With HSE12, we obtain for Co$_2$Pd$_3$Ni$_4$ (space group #12) a theoretical band gap of 0.00 eV. With r2SCAN+D3(BJ), we obtain for As replacing Te (site 3 of 3) in Hf$_2$Nb$_2$S$_5$Te$_3$ (space group #6) (substitution level 1/6) a density of states within about 0.4 eV of the Fermi level of 0.419 states/eV per atom. Calculations on Sb replacing Al (site 3 of 3) in RuAl$_6$ (space group #63) (substitution level 1/24) with r2SCAN yield a density of states within about 0.4 eV of the Fermi level of 0.286 states/eV per atom. Calculations on SrSiO$_3$ (strontium metasilicate) (space group #221) with AK13 yield a theoretical widest gap near the Fermi level of 3.850 eV and a theoretical gap between filled and empty levels of 3.850 eV. Calculations on a (101) film of Th2Ge (about 12 Å thick) with PBEsol yield a density of states within about 0.2 eV of the Fermi level of 1.038 states/eV per atom. With MS-B86bl, we obtain for SrLa$_2$InN (space group #10) a density of states within about 0.4 eV of the Fermi level of 0.564 states/eV per atom. With WC, we obtain for a neutral Co vacancy (site 7 of 7) in V3Co13 (space group Amm2) (32-atom cell) (remark: doubtful) a density of states within about 0.4 eV of the Fermi level of 1.274 states/eV per atom, a net spin moment of the cell of 20.35 μB and a largest spin moment on one atom of 1.441 μB. With PBEsol, we obtain for the (100) facet of Pt$_2$CuIn (space group #139) (6.0 Å thick layer) a work function of 4.83 eV. Calculations on Bi substituting for Hg (site 2 of 2) in Hg2Zn4S3Se3 (space group P3m1) (1 in 8) with MACE-MPA-0 (machine-learned potential) yield a substitution energy of 0.67 eV. With HSE06+D3, we obtain for a sheet of SbAsTe$_3$ (space group #62) (number of layers: 1) a mean distance to the nearest neighbour of 2.776 Å, a height between the outermost atoms of 6.589 Å, a lattice constant a of 4.086 Å and a lattice constant b of 10.05 Å. With HSE06, we obtain for the (100) facet of KAuTe$_2$ (space group #127) (12.1 Å thick layer) a theoretical smallest direct gap of 1.650 eV. Calculations on the (001) facet of CaIn$_3$Bi$_2$ (space group #15) (13.2 Å thick layer) with HISS yield a density of states within about 0.2 eV of the Fermi level of 0.250 states/eV per atom. With r2SCAN0, we obtain for SnBi$_4$S$_7$ (space group #164) a theoretical widest gap near the Fermi level of 1.725 eV and a theoretical gap between filled and empty levels of 1.725 eV. With HSE06, we obtain for Zr$_3$TiNi$_4$In$_2$Sb$_2$ (space group #5) a density of 7.740 g/cm³, a mean distance to the nearest neighbour of 2.589 Å, a lattice constant a of 8.540 Å, a lattice constant b of 12.10 Å, a lattice constant c of 6.039 Å and a β of the conventional cell of 134.9 °. With HSE12s, we obtain for the (10$\bar{1}$0) facet of MgScGa (space group #194) (4.1 Å thick layer) a theoretical band gap of 0.00 eV. With PET-OMAD-S (machine-learned potential), we obtain for Li$_6$Ba$_4$TaNbN$_8$ (space group #5) a shear modulus (Hill average) of 34.35 GPa, a Young's modulus (Hill average) of 87.53 GPa, a highest zone-centre vibration of the computed cell of 816.9 cm⁻¹, an energy of mixing from Li3Ba2TaN4 and Li3Ba2NbN4 in the C2/c structure of -0.076 meV/atom, a Poisson's ratio (Hill average) of 0.274 and a longitudinal speed of sound in a polycrystal of 4.529 km/s.